DFT results

transition-state theory on rev-vdW-DF2//r²SCAN+rVV10 (no better than guessing on published processes) gives the initial uptake of (cyclopentadienyl)tris(dimethylamido)zirconium with no inhibitor on clean W(110) vs. amorphous HfO₂ with 6.7 OH/nm² (precursor partial pressure 10 Pa) (remark: this method missed its lab check on sticking probabilities; first steps on ideal surfaces, not a film's selectivity; one patch of a glass that a learned potential made; this approach missed its lab check on selectivity; uptake on HfO2 may be too high; uptake on W(110) may be too high) a log10 of the W(110)/HfO₂ uptake rate ratio at 150 °C of 0.0, a log10 of the W(110)/HfO₂ uptake rate ratio at 250 °C of 0.0 and a log10 of the W(110)/HfO₂ uptake rate ratio at 350 °C of 0.1.